Calculated properties

## BiAgSrBa (F-43m, no. 216), (111) in-plane biaxial strain of -1%
r²SCAN0 results
volume: 34 Å^3/atom

## GaCrBr2F (P4/mmm, no. 123), (100)-layered antiferromagnetic order
TASK results
total magnetic moment per atom: 0.0 μB/atom

## HgPb4S5 (I4/mmm, no. 139)
PET-MAD-S 1.6 (machine-learned potential) results
volume: 26 Å^3/atom

## W2La2C3 (C2/m, no. 12)
PBEsol results
DOS near E_F (about ±0.2 eV): 0.378 states/eV per atom

## Cd2InSbO6 (R3)
TASK results
directional harmonic mean hole mass ⟨1/m_h*⟩⁻¹: 2.323 m_e

## ordered ZrS1.25Se0.5Te0.25 (P3m1, no. 156)
r²SCAN+D3(BJ) results
lattice parameter a: 3.633 angstrom
c: 25.48 angstrom
mass density: 4.623 g/cm^3
mean nearest-neighbour distance: 2.640 angstrom
minimum first-shell coordination distance d_min of Se: 2.692 angstrom
maximum first-shell Se–neighbour separation r_max: 2.692 angstrom

## Al5Sb3As2 (C2)
PBEsol results
frequency of the lowest Γ-point optical mode (negative values denote imaginary frequencies): 82.63 cm⁻¹
mean clamped-ion dielectric constant: 11.27
orientationally averaged refractive index in the long-wavelength limit: 3.356

## MnInOSe (P4/nmm, no. 129)
BEEF-vdW results
formation enthalpy: -0.7 eV per atom